Calculated properties

Formula  System  Theory  Remark  Result
transition state of the gas-phase abstraction Ni(dmap)2 + CH3 → Ni(CH3N(CH3)CHCH(CH3)O)(dmap) + CH4  doublet path; dmap: 1-dimethylamino-2-propoxide  ωB97X-D3(BJ)  -  imaginary frequency magnitude 1764 cm-1; q_Hirshfeld (first reactant fragment) 0.04 e; spin density summed over the first reactant's atoms 0.50
transition state of the gas-phase protolysis NiCp(NO) + HCl → NiCl(NO) + CpH  via the spin-singlet route  ωB97X-D3(BJ)  spin-contaminated  imaginary frequency magnitude 98 cm-1; q_Hirshfeld (first reactant fragment) -0.06 e; magnitude of the fragment spin population of reactant 1 0.01
transition state of the gas-phase protolysis MoO2F2 + HN(CH3)2 → MoO2(N(CH3)2)F + HF  via the spin-singlet route  ωB97X-D3(BJ)  -  imaginary frequency magnitude 177 cm-1; q_Hirshfeld (first reactant fragment) -0.17 e
TS of the protolysis Mo(OH)2F4(g) + H2O(g) → Mo(OH)3F3(g) + HF(g)  via the spin-singlet route  ωB97X-D3(BJ)  -  imaginary frequency magnitude 456 cm-1; q_Hirshfeld (first reactant fragment) -0.04 e